Calculated properties

Task: estimate the r2SCAN ΔSCF on r2SCAN+rVV10 geometries result for a Hf atom (in C9H24HfN3; bonded to 3 N, and to 2 O of the surface) of the adsorbed product of the step O-H* + Hf(NEtMe)4 → O-Hf(NEtMe)3* + HNEtMe on monoclinic HfO2(-111) hydroxylated to 2.3 bridged and 2.3 terminal OH groups/nm² (adsorbed at a surface density of 0.76 × 10¹⁴ per cm²) (remark: its lab check passed, but had no case like this; the product may have lower forms; less sure for a transition metal in a compound).
Answer: core-level Hf 4f7/2 binding-energy shift (relative to the substrate's own line) -0.70 eV, initial-state part of the Hf 4f7/2 shift (relative to the substrate's own line) -0.67 eV and final-state (screening) part of the Hf 4f7/2 shift (relative to the substrate's own line) -0.03 eV